r2SCAN+rVV10 gives BiSn₂Ga in R3m, No. 160 a Sn 5p orbital occupancy per atom of 2.3, a mean energy of the filled tin 5p states measured from the Fermi level of -3.17 eV, a Bi 6s orbital occupancy per atom of 1.8, a mean energy of the filled bismuth 6s states measured from the Fermi level of -10.83 eV, a Bi 6p orbital occupancy per atom of 3.1 and a mean energy of the filled bismuth 6p states measured from the Fermi level of -2.76 eV.
r2SCAN+rVV10 gives Y₄LaAs₅ in C2/m, No. 12 an elastic modulus c11 of 138 GPa, an elastic modulus c12 of 58.9 GPa, an elastic modulus c13 of 44.5 GPa, an elastic modulus c22 of 149 GPa, an elastic modulus c23 of 33.7 GPa and an elastic modulus c33 of 163 GPa.